1. NpIBr₆ (space group C2/m, #12): r²SCAN+rVV10 net moment 0.00 μB/atom
2. In₆AsO₁₂ (space group R-3, #148): r2SCAN net moment 0.05 μB/atom
3. Cu2CoB2O6 (space group P21/c): r²SCAN+U net moment 0.00 μB/atom
4. Ca2MnP2 (space group Ibam): r2SCAN net moment 0.00 μB/atom